| Crystal | Case | Theory | Remark | Result |
|---|---|---|---|---|
| dried amorphous SiO2, with strained, exposed Si and 1.4 free OH per nm² | reaction O-H* + HfCl4 → O-HfCl3* + HCl at a full inhibitor layer of aniline (bound by aniline → C6H6N* + H*; 1.4 per nm²), less one molecule per cell,, 1.45 nm² cell | r2SCAN+rVV10 | one patch of a glass that a learned potential made; the slab has a lower form | dTS(H–Cl), reacting atoms 1.43 Å; dTS(Hf–O), reacting atoms 2.04 Å; dTS(O–H), reacting atoms 1.38 Å; dTS(Hf–Cl), reacting atoms 2.73 Å |
| a-Al2O3 with an OH site density of 7.2 sites/nm² | reaction O-H* + MoCl5 → O-MoCl4* + HCl at a full inhibitor layer of acetic acid (bound by AcOH + OH* → C2H3O2* + H2O; 5.4 per nm²), 1.11 nm² cell | r2SCAN+rVV10 | a surface atom is drawn up, over an unknown barrier; an unconfirmed saddle; one patch of a glass that a learned potential made; other bonds change too; the reference layer relaxed to a lower form; the slab has a lower form | dTS(H–Cl), reacting atoms 1.47 Å; dTS(Mo–O), reacting atoms 1.86 Å; dTS(O–H), reacting atoms 1.31 Å; dTS(Mo–Cl), reacting atoms 2.81 Å |